1. (101)-oriented alpha-cristobalite SiO$_{2}$ with a silanol number of 4.9 OH/nm2 (all single silanols), reaction O-H* + SiCl4 + MeNH2 → O-SiCl3* + MeNH2·HCl (first ligand exchange), 1.63 nm² surface cell: transition-state theory on HSE06-D3(BJ)//r2SCAN+rVV10 with a CCSD(T) cluster correction (remark: r2SCAN+rVV10 missed its lab check on barriers) log10 of the rate constant of crossing the barrier in s⁻¹ (from the adsorbed state, 100 °C) 3.6, log10 of the rate constant of crossing the barrier in s⁻¹ (from the adsorbed state, 200 °C) 5.3, log10 of the rate constant of crossing the barrier in s⁻¹ (from the adsorbed state, 300 °C) 6.3, log10 of the rate constant of crossing the barrier in s⁻¹ (from the adsorbed state, 400 °C) 7.0